crystal, space group, case, theory, remark, result
ZnTe (space group F-43m) doped with 5.6×10²⁰ cm⁻³ I occupying 3.12% of the Te sublattice, -, "periodic array of neutral dopants, at the undoped r2SCAN+rVV10 lattice, no spin-orbit coupling", LAK on r2SCAN geometries, the same calculation in HSE06 missed its lab check, theoretical change in the band gap (undoped host with as many electrons in jellium) -0.006 eV
the gas-phase abstraction Cu(hfac)(cod) + OH → Cu(cyclo[CH2CH2CHCHCH2CHCHCH])(hfac) + H2O, -, "cod: 1,5-cyclooctadiene, hfac: hexafluoroacetylacetonate", transition-state theory with Eckart tunneling on PW6B95-D3(BJ)//ωB97X-D3(BJ), "not checked against measurements; overstated, as the saddle lies below the reactants", "log10 of the rate constant in cm³ molecule⁻¹ s⁻¹ (100 °C, high-pressure limit) -9.3; log10 of the rate constant in cm³ molecule⁻¹ s⁻¹ (200 °C, high-pressure limit) -9.2; log10 of the rate constant in cm³ molecule⁻¹ s⁻¹ (300 °C, high-pressure limit) -9.3; log10 of the rate constant in cm³ molecule⁻¹ s⁻¹ (400 °C, high-pressure limit) -9.5"
the reaction Ti(N(CH3)2)2Cl2* → Ti(CH3NCH2)(N(CH3)2)Cl2* + H* on Si/Ti-terminated C54-TiSi2(131) (axes a < b < c), -, -, r2SCAN+rVV10//rev-vdW-DF2, "the same calculation in rev-vdW-DF2 missed its lab check; the barrier may be too low, as DFT didn't follow the whole path; it probably has a faster way to split", activation barrier from the adsorbed reactant 1.14 eV; energy of the transition state relative to the gas-phase reactant -2.41 eV
α-Al2O3, R-3c, "Mg on Al's site next to Zr on Al's site, charge 0", DFT (r2SCAN), -, Bader charge of O (mean over 2 atoms 1.4 Å from the defect's centre) -1.53 e; Bader charge of O (one atom 2.3 Å from the defect's centre) -1.66 e; Bader charge of O (one atom 2.4 Å from the defect's centre) -1.59 e; Bader charge of O (one atom 2.5 Å from the defect's centre) -1.65 e; Bader charge of O (one atom 2.7 Å from the defect's centre) -1.55 e; Bader charge of Al (one atom 2.7 Å from the defect's centre) 2.51 e
"MeOH adsorbed on GaAs(110), with one OH on each top Ga and one H on each top As", -, "coverage 0.74 per nm², intact", r2SCAN+rVV10, "the surface is metastable, as it has a lower form", deformation energy of the surface 0.07 eV; deformation energy of the adsorbate 0.02 eV; interaction energy of the deformed adsorbate and surface -0.86 eV; nonlocal dispersion term of the adsorption energy -0.14 eV; zero-point energy change on adsorption 0.05 eV; highest harmonic wavenumber of the adsorbate 3268 cm-1
HfZrO4, Pc, "Sc on Hf's site next to a vacancy of O, on the O site with 2 Hf + 1 Zr neighbours at a mean 2.11 Å, net spin 0 μB at charge +1 and 1 μB at charge 0", HISS, the host also self-traps holes; such values missed their lab check, emission width at 0 K (hole capture at charge 0) 0.54 eV
"SiH3N(CH3)2* → SiH2N(CH3)2* + H* (MnP-type RhSi(011), b < a < c, Si-terminated, precovered with 12.6 Si nm⁻²)", -, 1.58 nm² cell, rev-vdW-DF2, this method missed its lab check on clean surfaces' barriers; the search may have missed a lower arrangement of the layer, activation barrier from the adsorbed reactant 0.35 eV; energy of the transition state relative to the gas-phase reactant -0.49 eV
a single Nb adatom at a close-packed step of Mo(110), -, -, transition-state theory on r2SCAN+rVV10, this method missed its lab check on barriers; the slab's magnetism may be an artefact, rate per path of hopping along the step's foot (25 °C) 590 s⁻¹; rate per path of hopping along the step's foot (100 °C) 52000 s⁻¹; rate per path of hopping along the step's foot (250 °C) 8.6e+06 s⁻¹; rate per path of hopping along the step's foot (400 °C) 1.5e+08 s⁻¹